Computed values

compound  case  method  remark  polar displacement of the metals along the metal-oxygen chain axis [Å]
single layer of NbOI2-type HfOBr2  relaxed from a polar initial structure  LDA  the same calculation in r2SCAN+rVV10 missed its lab check; it has no polar well  0.000